First-principles data

Compound  System  Method  Remark  ΔH of reaction at 298 K [kJ mol⁻¹]
the gas-phase protolysis Pt(CH3)2(cod) + HI → Pt(CH3)(cod)I + CH4  cod: 1,5-cyclooctadiene  r2SCAN-D4//ωB97X-D3(BJ)  the same calculation in ωB97M-V missed its lab check on transition metals' reaction enthalpies  -153.2